Computed values

[GGA-PBEsol] BiAu₃Ca₄ in No. 166: bulk modulus = 48 GPa
[GGA-PBEsol] VEuO₄, slab model of the (001) surface, thickness ≈ 11 Å, S substituted for the outermost O (remark: doubtful: the k-mesh, or the interpolation on it, may be too coarse): magnetic moment = 1.08 μB per atom
[LDA] cubic perovskite SrFeO3 in Pm-3m: density of states within about 0.4 eV of the Fermi level = 0.259 states/eV per atom, spin polarisation near the Fermi level = -34.57 %, largest spin moment on one atom = 2.714 μB; vs experiment: ordered moment = 2.7 μB (cubic perovskite, for Fe, 77 K, stoichiometric, helical order)
[HSE] InCoIrSc in No. 216, point defect Hf(Sc), on 1 of 8 sublattice sites: density of states within about 0.4 eV of the Fermi level = 0.439 states/eV per atom